DFT results

Formula & Case & Functional & Remark & Result \\
\hline
SiH$_2$I$_2$* dissociating into SiH$_2$I* and I* on Ni/Si-terminated NiSi (111) precovered with 1.9 1-dimethylamino-2-propoxide per square nanometre & 1.54 nm² cell, dmap: 1-dimethylamino-2-propoxide & harmonic transition-state theory on optB88-vdW//rev-vdW-DF2 & the same calculation in rev-vdW-DF2 missed its lab check on clean surfaces' barriers; the layer has a lower arrangement that the search missed & log10(k$_f$/s⁻¹) at 200 °C 10.1; log10(k$_f$/s⁻¹) at 300 °C 10.5; log10(k$_f$/s⁻¹) at 400 °C 10.8; 300 °C reverse rate constant per site at unit coverages, log10(k/s⁻¹) -3.0; log10 of the reactive sticking probability at 300 °C, assuming no blocking by the layer 0.0 \\
reaction Ru(dmpd)2* → Ru(CH3C(CH2)CC(CH2)CH3)(dmpd)* + H* on Ru(10-11) & dmpd: 2,4-dimethylpentadienyl & harmonic transition-state theory on rev-vdW-DF2 & this method missed its lab check on barriers; the barrier may be far too high, as the path may not begin at the reactant's lowest pose & log10(k$_f$/s⁻¹) at 200 °C 6.5; log10(k$_f$/s⁻¹) at 300 °C 7.5; log10(k$_f$/s⁻¹) at 400 °C 8.3; log10 of the reaction probability per incident gas molecule at 300 °C 0.0 \\